DFT results

When near-interface oxygen vacancy in a-Al$_{2}$O$_{3}$/a-InGa$_{3}$Zn$_{2}$O$_{8}$ (z = 1.9 Å into a-Al$_{2}$O$_{3}$ (z = 0 at interface 1), bonding neighbors: 2 Al, 1 Ga) is calculated with HSE06 hybrid DFT (remark: one site in one model; one charge is only metastable; this method missed its lab check), the (+1/0) charge transition level above the VBM of amorphous InGa$_{3}$Zn$_{2}$O$_{8}$ is 3.00 eV, the thermodynamic transition level (+1/0), energy below the conduction band minimum of amorphous InGa$_{3}$Zn$_{2}$O$_{8}$ is -0.14 eV, the (+1/0) charge transition level above the VBM of amorphous Al$_{2}$O$_{3}$ is 2.71 eV and the thermodynamic transition level (+1/0), energy below the conduction band minimum of amorphous Al$_{2}$O$_{3}$ is 2.73 eV.